DFT results

α-cristobalite SiO2(101) with 4.9 single silanols per nm², band of the Si-O stretch of OH bonded to Si (mixed with the bend of OH bonded to Si; motion of the slab's own bonds; the higher in wavenumber of 2 such; one mode per cell) at the reacting site before the step O-SiMe3* + SiH(NMe2)3 → O-SiH(NMe2)2* + SiMe3(NMe2) (earlier: SiMe3(NMe2) binds at O-H and loses NMe2 as HNMe2), 1.6 nm² cell by r2SCAN+rVV10 -> average length of the stretching bonds 1.630 Å, longitudinal interatomic force constant (Cartesian IFC) of the bond 26.3 eV/Å², fraction of the band's vibrational character from the assigned motion 51 %